DFT results

DFT (r2SCAN) gives KLiMn5Cu2As5 (No. 129) a density of 5.09 g/cm³, an energy above competing phases of 35 meV/atom, a cohesive energy of 3.37 eV/atom and a states at Fermi level of 0.21 per eV per atom.
DFT (r2SCAN) predicts that Cu5Si2 (C2/m) has a formation energy of -0.04 eV per atom.
DFT (r2SCAN) gives Sc3B (P-3m1) a calculated band gap of 0.00 eV.
r²SCAN+U predicts that Cu2VO3 (P-1) has a formation energy of -1.48 eV per atom.
r²SCAN+rVV10 gives CuRuO4 (No. 65) a largest atomic moment of 0.65 μB, a magnetisation of 0.00 T, a size of the spin polarisation at Fermi level of 0.00 % and a lead of parallel spins over the best other order of -34 meV per magnetic atom.
DFT (r2SCAN) predicts that Co2ZrSi (No. 225) has a volume of 13.2 Å³ per atom.
DFT (r2SCAN) predicts that W2MoN5 (No. 143) has a formation energy of -0.44 eV per atom.
a test of r²SCAN's magnetic order (no splitting calculated) gives PbCu2O3 (No. 67) a mean altermagnetic splitting in HSE06 of 0.000 eV.
r²SCAN+U gives AuCrTiMoO6 (No. 1) a density of 5.54 g/cm³ and an energy above competing phases of 248 meV/atom.
DFT (r2SCAN) gives GeSi2O6 (No. 153) a shear modulus of 37 GPa and a Young's modulus of 87 GPa.
DFT (r2SCAN) gives Rh2BeAl (No. 123) a formation energy of -0.94 eV per atom.
hybrid DFT (HSE06) predicts that Ag4TaSb3O12 (No. 160) has a calculated band gap of 2.26 eV.
DFT (r2SCAN) predicts that Ba2LuO5 (P2/c) (remark: the magnetic order is undecided) has a net magnetic moment of 0.06 μB per atom.
DFT (r2SCAN) predicts that TaCo3 (Pmma) has a formation energy of 0.00 eV per atom.
DFT (r2SCAN) gives NiMoN2 (No. 160) a largest atomic moment of 1.43 μB, a magnetisation of 0.00 T, a size of the spin polarisation at Fermi level of 0.00 % and a lead of parallel spins over the best other order of -74 meV per magnetic atom.
DFT (r2SCAN) predicts that VAsO5 (C2) has a formation energy of -1.54 eV per atom.